DFT results

first transition state in the aqueous cleavage of the Si-F bond of Si(OH)3-F by OH⁻, 6 further explicit waters, etchant at 1 mol/L, associative path; at this point: Si-O forms and H transfer; ωB97M-V/SMD//B3LYP-D4; WBI of the Si–F bond to the leaving group 0.57; partial charge on the central Si from IAO population analysis 1.95 e; IAO atomic charge on the departing F atom -0.62 e; Si-O Wiberg bond order (forming bond) 0.16